EAM (force field) run on monoclinic TiWAl6 (No. 12), -0.5% uniaxial deformation along [100] (remark: doubtful: it relaxed to a cell whose proportions differ from the given one's by over 8%) finished: mean atomic volume = 17 Å^3/atom